First-principles data

A Nb_Cu center in NbCuS3 (Pnma, No. 62) (in the growth that favours it most) was studied in r2SCAN with HSE06 band edges (remark: further charges may be stable), where its ΔH_f (E_F = E_VBM + E_g/2) equals 1.20 eV.
Interstitial S in HgCd2S3 (Cc) was studied in r2SCAN+rVV10 with HSE06 band edges, where its spectral width of the emission at T = 300 K (e⁻ capture, initial q = +1) equals 0.39 eV.
an AlGaCu2Te4(001) slab (I-42m, No. 121) (terminated by half a layer of Cu over 2 Te) was studied in r2SCAN+rVV10, where its azimuthally averaged tensile surface stress equals 0.0 N/m.
Within hybrid DFT (HSE06), MnP2S8 (P-1, No. 2) is found to have a calculated band gap of the monolayer of 1.01 eV.